First-principles data

Crystal; System; Method; Remark; Result
W(110)-(2×1)-O (0.5 ML, threefold hollow sites); MoF6 adsorbed, simulation cell cross-section 1.13 nm²; transition-state theory on optB88-vdW//r2SCAN+rVV10; "not checked against measurements; includes a rearrangement of the surface"; "Arrhenius activation energy of molecular desorption (250 °C) 1.24 eV; log10 of the rate constant of molecular desorption in s⁻¹ (150 °C) 2.2; log10 of the rate constant of molecular desorption in s⁻¹ (250 °C) 5.0; log10 of the rate constant of molecular desorption in s⁻¹ (350 °C) 6.9; log10 of the rate constant of molecular desorption in s⁻¹ (450 °C) 8.3"
β-Si3N4(0001) with surface group densities of 6.0 nm⁻² (OH) and 6.0 nm⁻² (NH); trichloro(cyclopentadienyl)hafnium adsorbed, simulation cell cross-section 1.50 nm²; transition-state theory on rev-vdW-DF2//r2SCAN+rVV10; "not checked against measurements; includes a surface proton's move; the slab has a lower form"; "Arrhenius activation energy of molecular desorption (250 °C) 0.89 eV; log10 of the rate constant of molecular desorption in s⁻¹ (150 °C) 8.2; log10 of the rate constant of molecular desorption in s⁻¹ (250 °C) 10.3; log10 of the rate constant of molecular desorption in s⁻¹ (350 °C) 11.6; log10 of the rate constant of molecular desorption in s⁻¹ (450 °C) 12.6"
pristine Ru(0001); "tetrakis(dimethylamido)titanium adsorbed on a full inhibitor layer of aniline (bound by aniline → C6H6N* + ½ H2; 1.9 per nm²), simulation cell cross-section 1.57 nm²"; transition-state theory on r2SCAN+rVV10; "not checked against measurements; with estimated vibrations"; "Arrhenius activation energy of molecular desorption (250 °C) 0.87 eV; log10 of the prefactor of molecular desorption in s⁻¹ (250 °C) 18.8; log10 of the rate constant of molecular desorption in s⁻¹ (150 °C) 8.4; log10 of the rate constant of molecular desorption in s⁻¹ (250 °C) 10.4; log10 of the rate constant of molecular desorption in s⁻¹ (350 °C) 11.8"
amorphous SiO2 with 4.1 OH per nm²; "tricarbonyl(trimethylenemethane)ruthenium adsorbed on a full inhibitor layer of tris(dimethylamino)(methyl)silane (bound by SiMe(NMe2)3 + H* → SiC5H15N2* + C2H7N; 1.4 per nm²), less one molecule per cell,, 1.45 nm² cell"; transition-state theory on optB88-vdW//r2SCAN+rVV10; "not checked against measurements; one patch of a glass that a learned potential made; the slab has a lower form; with estimated vibrations"; "Arrhenius activation energy of molecular desorption (250 °C) 0.87 eV; log10 of the rate constant of molecular desorption in s⁻¹ (150 °C) 7.1; log10 of the rate constant of molecular desorption in s⁻¹ (250 °C) 9.1; log10 of the rate constant of molecular desorption in s⁻¹ (350 °C) 10.5"
amorphous HfO2 with 6.7 OH/nm²; bis(2,4-dimethylpentadienyl)ruthenium adsorbed, simulation cell cross-section 1.19 nm²; transition-state theory on optB88-vdW//r2SCAN+rVV10; "not checked against measurements; one patch of a glass that a learned potential made"; "Arrhenius activation energy of molecular desorption (250 °C) 1.46 eV; log10 of the rate constant of molecular desorption in s⁻¹ (150 °C) 0.4; log10 of the rate constant of molecular desorption in s⁻¹ (250 °C) 3.8; log10 of the rate constant of molecular desorption in s⁻¹ (350 °C) 6.0; log10 of the rate constant of molecular desorption in s⁻¹ (450 °C) 7.6"
pristine Mo(110); bis(diethylamino)silane adsorbed, simulation cell cross-section 1.12 nm²; transition-state theory on r2SCAN+rVV10; crowded by its periodic images; "Arrhenius activation energy of molecular desorption (250 °C) 3.63 eV; log10 of the prefactor of molecular desorption in s⁻¹ (250 °C) 20.5; log10 of the rate constant of molecular desorption in s⁻¹ (150 °C) -22.8; log10 of the rate constant of molecular desorption in s⁻¹ (250 °C) -14.5; log10 of the rate constant of molecular desorption in s⁻¹ (350 °C) -8.9; log10 of the rate constant of molecular desorption in s⁻¹ (450 °C) -4.9"
amorphous Al2O3 with 7.2 OH per nm²; 3-hexyne adsorbed, 1.11 nm² cell; transition-state theory on optB88-vdW//r2SCAN+rVV10; "not checked against measurements; includes a surface proton's move; one patch of a glass that a learned potential made; the slab has a lower form"; "Arrhenius activation energy of molecular desorption (250 °C) 0.78 eV; log10 of the rate constant of molecular desorption in s⁻¹ (150 °C) 7.6; log10 of the rate constant of molecular desorption in s⁻¹ (250 °C) 9.4; log10 of the rate constant of molecular desorption in s⁻¹ (350 °C) 10.6; log10 of the rate constant of molecular desorption in s⁻¹ (450 °C) 11.4"